Formula & Space group & Method & ΔE_f [eV/atom] \\
\hline
Li2AuP & Cmcm & r²SCAN+rVV10 & -0.61 \\
rhombohedral Sn2Ge3O8 & R-3m & DFT (r2SCAN) & -1.63 \\
cubic Na2RhSb & F-43m & DFT (r2SCAN) & -0.20 \\
rhombohedral AgScSe2 & R-3m & hybrid DFT (HSE06) & -1.25 \\
orthorhombic SiNCl & Pmmn & r²SCAN+D4 & -1.05 \\
hexagonal LiNi & P-6m2 & DFT (r2SCAN) & 0.04 \\
orthorhombic KTi3Bi3Te & Fmm2 & DFT (r2SCAN) & -0.51 \\
hexagonal Rb2Pt & P6_3/mmc & r²SCAN+rVV10 & 0.03 \\
CaGeN & P4/nmm & r²SCAN+rVV10 & -0.84 \\
cristobalite-type BAsO4 & - & hybrid DFT (HSE06) & -1.76 \\
tetragonal ThPt2Al2 & I4/mmm & DFT (PBE) & -1.09 \\
trigonal La2I & P-3m1 & DFT (PBEsol) & -0.59 \\
tetragonal Li2PdH2 & I4/mmm & DFT (r2SCAN) & -0.47 \\
hexagonal YPt2Sn & P6_3/mmc & DFT (r2SCAN) & -1.10 \\
tetragonal TaMoH3 & P4/nmm & DFT (r2SCAN) & -0.03 \\
hexagonal Na2NiP & P6_3/mmc & DFT (r2SCAN) & -0.34 \\
rhombohedral PtAlO2 & R-3m & DFT (r2SCAN) & -2.20 \\
spinel MgIn2O4 & Fd-3m & DFT (r2SCAN) & -2.13 \\
LiScAl6 & Fm-3m & DFT (r2SCAN) & -0.28 \\
orthorhombic Ba3O2(O2) & Imm2 & DFT (r2SCAN) & -2.46 \\
Pt2CuAg & R-3m & DFT (r2SCAN) & -0.13 \\
cubic Ta3Co & Pm-3n & r²SCAN+rVV10 & -0.04 \\
La2Bi3Te3I9 & Cm & HSE06+D3 & -0.95 \\
hexagonal AuNbS2 & P6_3/mmc & DFT (PBEsol) & -0.89 \\